Computed values

| Formula | Symmetry | System | Functional | Remark | CBM effective mass [m0] |
|---|---|---|---|---|---|
| La₂C₂N₄BrCl | P1̄ | 2/2 SL | DFT-r2SCAN | doubtful | 2.08 |
| titanium ruthenium antimonide (Ti₂Ru₃Sb₂) | R3m | - | DFT-PBEsol | - | 0.66 |
| sodium tantalate | R3c | - | vdW-DF3-opt2 | - | 0.54 |
| PNBrCl | Cm | 2/2 SL | HSE06+D3 | - | 2.12 |
| CuAgP2N4 | I-4 | 1 + 1 superlattice | DFT (LDA) | - | 0.45 |
| ZrSnPt₂S₂Se₆ | Pm | 1/1 SL | optB88-vdW | - | 0.53 |
| Ba₂Sr₂AgAuO₄F₂ | C2/m | 4/4 SL | HLE17 | - | 1.44 |
| Ti2Ru3BiSb | R3m | 2 + 2 superlattice | DFT-r2SCAN | - | 0.78 |